DFT results

- Ni2Ge(11-20) surface (space group #194): r2SCAN meta-GGA adsorption energy of whole H2S in r2SCAN -0.61 eV
- Mg3Pd4P (space group P4/nmm), (001) surface: r2SCAN meta-GGA adsorption energy of whole H2S in r2SCAN -0.13 eV
- Pd3SiTe5(0001) surface (space group #157): r2SCAN meta-GGA adsorption energy of whole H2S in r2SCAN -0.42 eV